Calculated properties

HfN (space group Fm-3m), Na solute, element-rich limits at μ_i = μ_i(pure element) or where a vacancy formation energy reaches zero, other compounds neglected by optB86b-vdW on r2SCAN geometries (remark: the same calculation in r2SCAN missed its lab check) → equilibrium activation energy Q for diffusion via Hf vacancies in the Hf-rich limit, measured from its lowest-energy site 5.83 eV, Q (V_Hf mechanism, equilibrium, N-rich, from the most stable site) 4.18 eV